1. ordered WS0.5Se1.5 (P2_1/m): DFT (LDA) (remark: doubtful: it includes the strain energy of another functional's geometry) energy relative to the ordered Pmn21 structure -0.168 meV/atom